{"compound": "monoclinic gallium oxide", "system": "nearest-neighbor N_O–V_Ga pair, charge +3, spin 1/2, on the Ga site with 4 O at a mean 1.84 Å and the O site with 3 Ga at a mean 1.91 Å, about Cs symmetry, nucleus: Ga with 5 O at 1.89 to 2.05 Å, 3.52 Å from the atom with the most spin, mean of 2 alike", "method": "DD-PBE0 on HSE06 geometries", "quadrupole coupling eQVzz/h of ⁶⁹Ga [MHz]": 30.1, "net spin on the atom (in its Voronoi cell) [electrons]": 0.004}